DFT results

Within HSE06, monoclinic PdPt3Te4 (space group C2/m) is found to have a V/N of 22 Å3/atom. Within r2SCAN, LiBeN (space group P21/c) is found to have an a-axis lattice constant of 4.510 Å, a unit-cell edge length b of 4.711 Å, a c of 5.775 Å, a density ρ of 1.984 g/cm³, an average nearest-neighbor distance of 1.765 Å and a ∠(a, c) of the conventional cell of 125.1 degrees. Within PBEsol, monoclinic Ag2CdSiSTe3 (space group Cm) is found to have a bulk modulus of 48 GPa. Within PBEsol+SOC, trigonal SrCa2Se3 (space group P-3m1) is found to have an average electron effective mass of 0.39 m_e. RuPd2NiGe2 (space group P-4m2) was studied in SOGGA, where its density of states within about 0.2 eV of the Fermi energy equals 0.785 states/eV per atom, its isotropic shear modulus μ (Hill approximation) equals 43.93 GPa, its Hill Young's modulus EH equals 122.7 GPa, its elastic constant C11 equals 215.9 GPa, its elastic constant C12 equals 182.7 GPa and its elastic constant C13 equals 168.5 GPa. tetragonal MnFe2Rh (space group I4/mmm) was studied in PBEsol (remark: doubtful: the run may have ended in a false, metastable or unconverged electronic or spin state), where its density of states within about 0.2 eV of the Fermi energy equals 1.477 states/eV per atom, its average Fermi velocity equals 3.330 10⁵ m/s and its largest atomic spin magnetic moment equals 0.000 μB. Within PBEsol, HfAuAgZn (space group F-43m) is found to have a bulk modulus of 145 GPa. Within PBEsol, monoclinic Mg2Ge4Te3Se3 (space group Cm) (remark: doubtful) is found to have a mean clamped-ion dielectric constant of 23.31 and a n∞ (orientational average) of 4.828.